alpha-quartz SiO2 (P3221), C on Si's site next to a vacancy of O, charge +1, spin 1/2, about C1 symmetry, nucleus: O with 2 Si at 1.62 Å, 1.62 Å from the atom with the most spin, the higher in isotropic coupling's size of 2 such
functional: HSE
remark: this charge is never the stable one
¹⁷O A_iso: -94.2 MHz
¹⁷O anisotropic hfi parameter (A∥ − a)/2: -8.27 MHz
¹⁷O quadrupolar coupling constant C_Q: -5.43 MHz
electric field gradient asymmetry parameter: 0.16
Voronoi atomic spin population ρ: 0.060 electrons
atomic s spin population ρ_s (PAW sphere): 0.010 electrons

monoclinic hafnium oxide (P2_1/c, #14), C_O–F_O pair, charge 0, spin 1/2, on the O site with 4 Hf at a mean 2.20 Å and the O site with 3 Hf at a mean 2.08 Å, about C1 symmetry, nucleus: O with 4 Hf at 2.15 to 2.29 Å, 2.57 Å from the atom with the most spin
functional: PBEsol on HSE06 geometries
remark: this charge is never the stable one
¹⁷O A_iso: -22.7 MHz
¹⁷O anisotropic hfi parameter (A∥ − a)/2: -11.5 MHz
¹⁷O quadrupolar coupling constant C_Q: -1.20 MHz
Voronoi atomic spin population ρ: 0.077 electrons

α-alumina (R-3c, #167), Fe_Al center, charge 0, spin 5/2, about C3 symmetry, nucleus: O with 3 Al at 1.85 to 1.97 Å and 1 Fe at 2.07 Å, 2.07 Å from the atom with the most spin, mean of 3 alike
functional: HSE
¹⁷O A_iso: -9.96 MHz
¹⁷O anisotropic hfi parameter (A∥ − a)/2: -3.17 MHz
¹⁷O quadrupolar coupling constant C_Q: 2.40 MHz
electric field gradient asymmetry parameter: 0.45
Voronoi atomic spin population ρ: 0.088 electrons
atomic s spin population ρ_s (PAW sphere): 0.006 electrons